{"compound": "ordered K0.5Na0.5HO", "space_group": "Pm, No. 6", "method": "HSE06@PBE", "calculated minimum vertical band gap [eV]": 4.666}